DFT results

Calculations on CGe2Si3 (Cm) ((010) plane strained biaxially by +1%) with GGA-PBEsol yield a DOS within ~0.4 eV of E_F of 0.161 states/eV per atom, a strain energy of 1.929 meV per atom and a direction-averaged in-plane stress σ_ip (positive for tension) of 1.875 GPa.

Calculations on MnGa4 (Im-3m) with r²SCAN (remark: doubtful) yield a DOS within ~0.4 eV of E_F of 0.242 states/eV per atom.

With revPBE, we obtain for klockmannite copper(II) selenide ((0001) plane strained biaxially by +2.4%) a DOS within ~0.4 eV of E_F of 0.367 states/eV per atom.

Calculations on AuPd (Imma) with LAK (remark: doubtful) yield a DOS within ~0.4 eV of E_F of 0.578 states/eV per atom.

With GGA-PBEsol, we obtain for Tl-2201 (Tl-2201) (I4/mmm) (-0.5% [001] uniaxial strain) (remark: doubtful) a DOS within ~0.4 eV of E_F of 0.123 states/eV per atom and a tension-positive uniaxial stress of -0.544 GPa.

Calculations on W3VS8 (Pmm2) (+1.2% shear strain between [001] and [100]) with GGA-PBE yield a DOS within ~0.4 eV of E_F of 0.233 states/eV per atom.

With r2SCAN+D3(BJ), we obtain for S4Te4W3Zr (P3m1) a DOS within ~0.4 eV of E_F of 0.267 states/eV per atom.

With vdW-DF-cx, we obtain for BC5Hf3Ta3 (Cm) a DOS within ~0.4 eV of E_F of 0.268 states/eV per atom.

With PBE+D3(BJ), we obtain for Nb3Se8V (P3m1) (+3.38% [0001]/[1-100] shear strain) a DOS within ~0.4 eV of E_F of 0.651 states/eV per atom, a spin polarisation in the vicinity of the Fermi level of -8.54 %, a maximum local spin moment of 0.827 μ_B, a strain energy of 1.335 meV per atom and a shear stress of 0.595 GPa.

Calculations on FNa2P (P3) with AM05 yield a DOS within ~0.4 eV of E_F of 0.392 states/eV per atom.

With DFT-LDA, we obtain for NbMo7N8 (P3m1) (-1% uniaxial strain along [0001]) a DOS within ~0.4 eV of E_F of 0.438 states/eV per atom.

With GGA-PBEsol, we obtain for CHf4N3 (C2/m) (C2/m site ordering, fraction of unlike pairs = 46%) a DOS within ~0.4 eV of E_F of 0.248 states/eV per atom.

Calculations on Li2IrS3 (C2/m) with GGA-PBE (remark: doubtful: it relaxed to a cell whose proportions differ from the given one's by over 8%) yield a DOS within ~0.4 eV of E_F of 0.637 states/eV per atom.

Calculations on TaTi3Se8 (P-3m1) with GFN1-xTB (tight binding) (remark: doubtful: it relaxed to a cell whose proportions differ from the given one's by over 8%) yield a DOS within ~0.4 eV of E_F of 0.862 states/eV per atom.

Calculations on Ge2HfMo (Pmmn) (at the lattice parameters of HfTiGe2) with GGA-PBE yield a DOS within ~0.4 eV of E_F of 0.661 states/eV per atom.

With DFT-LDA, we obtain for NbReS8TiW (Pmm2) a DOS within ~0.4 eV of E_F of 0.475 states/eV per atom.